{"formula": "orthorhombic BeSi2O5", "sg": "Ccc2, orthorhombic", "xc": "DD-r2SCANH", "calculated bandgap energy [eV]": 10.23}
{"formula": "triclinic (NH4)2Zn2P6O18·8H2O", "sg": "P-1, triclinic", "xc": "r2SCAN+rVV10", "calculated bandgap energy [eV]": 5.55}
{"formula": "trigonal LiIrSe2", "sg": "P-3m1, trigonal", "xc": "HSE06", "calculated bandgap energy [eV]": 1.68}
{"formula": "RbAlMo2O8", "sg": "R-3", "xc": "DD-r2SCANH with spin-orbit coupling", "calculated bandgap energy [eV]": 7.45}
{"formula": "tetragonal Eu2AsSe", "sg": "P4/mmm, tetragonal", "xc": "r2SCAN+rVV10", "calculated bandgap energy [eV]": 0.00}
{"formula": "cubic MoSBr", "sg": "F-43m, cubic", "xc": "HSE06", "calculated bandgap energy [eV]": 1.79}
{"formula": "monoclinic LaNCl", "sg": "C2/m, monoclinic", "xc": "HSE06", "calculated bandgap energy [eV]": 1.22}
{"formula": "orthorhombic Rh2O3", "sg": "Pbcn, orthorhombic", "xc": "evGW0", "calculated bandgap energy [eV]": 1.60, "experiment": "Rh2O3 (corundum, R-3c): optical gap 1.22 eV (298 K, indirect, reflectance)"}